DFT results

Calculations on a ruthenium dopant on a tantalum site in TaN (P-62m) (lowest-energy inequivalent site) with PBEsol on r2SCAN geometries (remark: not checked against measurements; may not be converged with the cell's size) yield a solution energy (against bulk Ru and bulk Ta) of 3.28 eV.